Compound  Space group  System  Theory  Remark  Result
diamond cubic Si  -  Rh_Si center, in its lowest form at each charge  DD-r2SCAN  -  lowest eigenvalue of the elastic dipole tensor in charge state 0 (positive for lattice expansion) -5.5 eV; median of the three elastic dipole tensor eigenvalues for the defect with charge 0 (positive when the crystal tends to expand) -4.7 eV; maximum eigenvalue of the elastic dipole tensor Pij for q = 0 (positive = expansive) 3.3 eV
ZrSiO4  I41/amd  vacancy of Zr, in its lowest form at each charge  r2SCAN  not checked against measurements  minimum principal component of the elastic dipole tensor, charge state -2, Fermi level at the valence band maximum (positive for expansion) 1.7 eV; middle of the three eigenvalues of the elastic dipole P, charge state q = -2, Fermi level pinned at the VBM, P > 0 for expansion 14.0 eV; highest principal component of the elastic dipole tensor, P_max (charge state -2, Fermi level at the valence band maximum, positive for expansion of the host) 15.2 eV
alpha-MoSi2  I4/mmm  Ta on Mo's site  RPBE  not checked against measurements  minimum principal component of the elastic dipole tensor (positive = expansive) 2.8 eV; middle principal value of the elastic dipole tensor Pij (positive = expands the crystal) 2.8 eV; largest eigenvalue of the defect force-dipole tensor (positive when the defect expands the lattice) 7.0 eV
beta-Ga2O3  C2/m  interstitial C, in the lowest form on its migration path  PBEsol  not checked against measurements  lowest eigenvalue of the elastic dipole tensor in charge state 0 (positive for lattice expansion) 8.5 eV; median of the three elastic dipole tensor eigenvalues for the defect with charge 0 (positive when the crystal tends to expand) 12.0 eV; maximum eigenvalue of the elastic dipole tensor Pij for q = 0 (positive = expansive) 22.0 eV
cubic diamond (C)  -  Ga_i center, in the lowest form on its migration path  r2SCAN  a rival form or path lies close; this method missed its lab check  minimum principal component of the elastic dipole tensor, charge state +1, Fermi level at the valence band maximum (positive for expansion) 35.6 eV; middle of the three eigenvalues of the elastic dipole P, charge state q = +1, Fermi level pinned at the VBM, P > 0 for expansion 52.8 eV; highest principal component of the elastic dipole tensor, P_max (charge state +1, Fermi level at the valence band maximum, positive for expansion of the host) 84.5 eV
β-Si3N4  P63/m  v_Si–O_N center, in its lowest form at each charge  DD-r2SCAN  not checked against measurements  minimum principal component of the elastic dipole tensor, charge state -3, Fermi level at the valence band maximum (positive for expansion) -0.5 eV; middle of the three eigenvalues of the elastic dipole P, charge state q = -3, Fermi level pinned at the VBM, P > 0 for expansion 9.7 eV; highest principal component of the elastic dipole tensor, P_max (charge state -3, Fermi level at the valence band maximum, positive for expansion of the host) 11.8 eV
monoclinic HfO2  P21/c  Re on Hf's site, in its lowest form at each charge  r2SCAN  the supercell may bias an open shell's anisotropy; not checked against measurements  minimum principal component of the elastic dipole tensor, charge state +1, Fermi level at the valence band maximum (positive for expansion) -9.1 eV; middle of the three eigenvalues of the elastic dipole P, charge state q = +1, Fermi level pinned at the VBM, P > 0 for expansion -6.5 eV; highest principal component of the elastic dipole tensor, P_max (charge state +1, Fermi level at the valence band maximum, positive for expansion of the host) -4.5 eV
ordered Hf0.5Zr0.5O2  Pc  Si_Hf center, an ordered alloy, in its lowest form at each charge  DD-r2SCAN  the supercell may bias an open shell's anisotropy; not checked against measurements  minimum principal component of the elastic dipole tensor, charge state -1, Fermi level at the valence band maximum (positive for expansion) 3.0 eV; middle of the three eigenvalues of the elastic dipole P, charge state q = -1, Fermi level pinned at the VBM, P > 0 for expansion 4.6 eV; highest principal component of the elastic dipole tensor, P_max (charge state -1, Fermi level at the valence band maximum, positive for expansion of the host) 7.2 eV
InGaZnO4  P2/m  Sn on In's site next to Zn on Ga's site, with its cations ordered, in its lowest form at each charge  HSE06  the supercell may bias an open shell's anisotropy; not checked against measurements  minimum principal component of the elastic dipole tensor, charge state +1, Fermi level at the valence band maximum (positive for expansion) 0.2 eV; middle of the three eigenvalues of the elastic dipole P, charge state q = +1, Fermi level pinned at the VBM, P > 0 for expansion 1.9 eV; highest principal component of the elastic dipole tensor, P_max (charge state +1, Fermi level at the valence band maximum, positive for expansion of the host) 7.8 eV
zinc-blende InP  F-43m  Cl_i center, in the lowest form on its migration path  r2SCAN  this method missed its lab check  minimum principal component of the elastic dipole tensor, charge state +1, Fermi level at the valence band maximum (positive for expansion) 6.3 eV; middle of the three eigenvalues of the elastic dipole P, charge state q = +1, Fermi level pinned at the VBM, P > 0 for expansion 7.3 eV; highest principal component of the elastic dipole tensor, P_max (charge state +1, Fermi level at the valence band maximum, positive for expansion of the host) 19.7 eV
rock-salt MgO  -  C_i center, in the lowest form on its migration path  PBEsol  the supercell may bias an open shell's anisotropy; not checked against measurements  lowest eigenvalue of the elastic dipole tensor in charge state 0 (positive for lattice expansion) 15.1 eV; median of the three elastic dipole tensor eigenvalues for the defect with charge 0 (positive when the crystal tends to expand) 15.1 eV; maximum eigenvalue of the elastic dipole tensor Pij for q = 0 (positive = expansive) 22.6 eV
4H-SiC  -  O_C–N_C center, in its lowest form at each charge  r2SCAN  not checked against measurements  minimum principal component of the elastic dipole tensor, charge state -1, Fermi level at the valence band maximum (positive for expansion) -2.9 eV; middle of the three eigenvalues of the elastic dipole P, charge state q = -1, Fermi level pinned at the VBM, P > 0 for expansion 6.8 eV; highest principal component of the elastic dipole tensor, P_max (charge state -1, Fermi level at the valence band maximum, positive for expansion of the host) 17.5 eV
fcc Ir  Fm-3m  v_Ir–Mo_Ir center, in the lowest form on its migration path  r2SCAN  a rival form or path lies close; the same calculation in PBEsol missed its lab check  minimum principal component of the elastic dipole tensor (positive = expansive) -10.5 eV; middle principal value of the elastic dipole tensor Pij (positive = expands the crystal) -10.5 eV; largest eigenvalue of the defect force-dipole tensor (positive when the defect expands the lattice) -10.3 eV
α-GaN  -  O_N–F_N center, in its lowest form at each charge  HSE06  the pair may not be bound; not checked against measurements  minimum principal component of the elastic dipole tensor, charge state +3, Fermi level at the valence band maximum (positive for expansion) 5.7 eV; middle of the three eigenvalues of the elastic dipole P, charge state q = +3, Fermi level pinned at the VBM, P > 0 for expansion 13.9 eV; highest principal component of the elastic dipole tensor, P_max (charge state +3, Fermi level at the valence band maximum, positive for expansion of the host) 14.3 eV
bixbyite In2O3  Ia-3  C on O's site next to interstitial H, in its lowest form at each charge  r2SCAN  not checked against measurements  minimum principal component of the elastic dipole tensor, charge state -1, Fermi level at the valence band maximum (positive for expansion) 7.0 eV; middle of the three eigenvalues of the elastic dipole P, charge state q = -1, Fermi level pinned at the VBM, P > 0 for expansion 8.0 eV; highest principal component of the elastic dipole tensor, P_max (charge state -1, Fermi level at the valence band maximum, positive for expansion of the host) 9.0 eV
θ-TaN  P-6m2  Co_Ta center  RPBE  not checked against measurements  minimum principal component of the elastic dipole tensor (positive = expansive) -8.1 eV; middle principal value of the elastic dipole tensor Pij (positive = expands the crystal) -4.0 eV; largest eigenvalue of the defect force-dipole tensor (positive when the defect expands the lattice) -4.0 eV